Simulation summary

Within r2SCAN on r2SCAN+rVV10 geometries, a surface Ti atom (bonded to H and 5 N; level with the adsorbate-free surface's top heavy atom) beside the adsorbed product of the step NH3 → NH2* + H* (NH3 dissociates at a bond to H) on pristine TiN(100) (adsorbed at an areal density of 0.86/nm²) (remark: the program warned about the relaxation's electronic state; the product may have lower forms) is found to have an initial-state Bader charge of Ti (no core hole) of 1.88 e and a net Bader charge of the core-ionized titanium atom, core-hole charge included of 1.50 e.

the reaction MoN(CO)2* → Mo(CO)2* + N* on Mo/N-terminated β-Mo2N(001) was studied in harmonic transition-state theory on rev-vdW-DF2 (remark: this method missed its lab check on barriers), where its log10 k_fwd (s⁻¹) at 200 °C equals 5.4, its log10 k_fwd (s⁻¹) at 300 °C equals 6.8 and its log10 k_fwd (s⁻¹) at 400 °C equals 7.8.

A Ga atom (bonded to 4 O; 3.66 Å from the defect) at interstitial H (charge -1; as a hydroxyl; nearest metals Zn at 2.4 Å, Ga at 2.6 Å, Zn at 2.6 Å, Ga at 2.7 Å and Zn at 2.8 Å) in amorphous phase of In-Ga-Zn-O with 1:1:4 cation stoichiometry was studied in LAK on r2SCAN geometries (remark: such values missed their lab check; a learned potential made the glass; the structure isn't a minimum in HSE06; it may ionize in a larger cell; metals trap two of the electrons, and in HSE06 such forms are almost never as stable as charge +1; includes a lasting rearrangement of the glass), where its ⁷¹Ga quadrupole coupling constant (C_Q) equals 10.0 MHz.

h-BN-like Zn0.67Mg0.33O with 4.17% Al and 2.08% compensating vacancies on the cation sublattice, constrained to be planar (unstressed, disorder represented by a single Zn29Mg16Al2O48 quasirandom cell) was studied in HSE06 on r2SCAN+rVV10 geometries (remark: not checked against measurements), where its valence band offset relative to the wurtzite phase (anion-aligned) equals -0.22 eV and its conduction band minimum relative to that of the wurtzite phase, anion-aligned equals 0.11 eV.

The band of the O-H stretch of hydrogen-bonded OH bonded to two Zn (one mode per cell) at the reacting site before the step O-AlCl2* + H2O → O-AlCl(OH)* + HCl (earlier: AlCl3 monomer binds at O-H and loses Cl as HCl) on a-InGaZnO4 with 6.9 surface OH sites per nm² (1.2 nm² surface cell) was studied in r2SCAN+rVV10 (remark: not checked against measurements; one small patch, and a learned potential made the glass), where its integrated IR absorption intensity per cell, polarised along the surface normal equals 22 km/mol.

An O atom (bonded to 1 In and 2 Ga; 3.94 Å from the defect) at an O vacancy holding one H (charge +1; as H on metal; the missing O was bonded to 1 In and 2 Ga; nearest metals Ga at 1.9 Å, Ga at 2.2 Å, In at 2.8 Å, In at 3.4 Å and In at 3.5 Å) in amorphous In-Ga-Zn oxide (In:Ga:Zn = 3:1:1) was studied in LAK on r2SCAN geometries (remark: such values missed their lab check; a learned potential made the glass), where its oxygen-17 quadrupolar coupling C_Q equals 3.78 MHz.

the reaction of MoO2(CH3O)Br with CH3OH to form MoO2(CH3O)2 and HBr in the gas phase was studied in ωB97X-D3(BJ), where its length of the first reactant's molybdenum–bromine bond undergoing reaction equals 2.41 Å, its Mo-Br Mayer BO (reacting bond, reactant 1) equals 0.97, its q_Hirshfeld(Mo) in the first reactant equals 0.91 e, its second reactant's reacting H–O bond length equals 0.96 Å and its second-reactant Mayer bond order for the H–O bond that undergoes reaction equals 0.98.

Within rev-vdW-DF2, the band of the Si-N stretch of NH2 bonded to Hf and Si (one mode per cell) at the reacting site after the step N-H* + Hf(NEtMe)4 → N-Hf(NEtMe)3* + HNEtMe on (0001) surface of β-Si3N4 bearing 6.0 NH2 and 6.0 NH per square nanometer (1.5 nm² surface cell) (remark: the product may have lower forms) is found to have an average length of the stretching bonds of 1.770 Å.